| compound | case | method | remark | result |
|---|---|---|---|---|
| m-HfO₂(1̄11) with surface hydroxyls present as bridging OH (2.3 nm⁻²) and terminal OH (2.3 nm⁻²) | MoOCl4 adsorbed, 1.31 nm² surface unit cell | optB88-vdW//r²SCAN+rVV10 | not checked against measurements; includes a surface proton's move; the adsorbed molecule has a nearly broken bond | molecular ΔE_ads (negative for binding) -2.39 eV |
| NH₂-terminated α-cristobalite SiO₂(101) (4.9 NH₂/nm²) | reaction N-H* + HfCp(NMe2)3 → N-Hf(NMe2)3* + CpH (HfCp(NMe2)3 = (cyclopentadienyl)tris(dimethylamido)hafnium), lateral cell area 1.63 nm², under 10 Pa of gas | transition-state theory on optB88-vdW//r²SCAN+rVV10 | r2SCAN+rVV10 missed its lab check on sticking probabilities; a higher saddle may lie on the way; a lower path may exist; the slab has a lower form; the surface is metastable, as it has a lower form; with estimated vibrations | log10 of net reaction events per site per second at 150 °C, disregarding competing reactions -10.4; log10 of net reaction events per site per second at 250 °C, disregarding competing reactions -9.2; log10 of net reaction events per site per second at 350 °C, disregarding competing reactions -8.4; log10 of net reaction events per site per second at 450 °C, disregarding competing reactions -7.8 |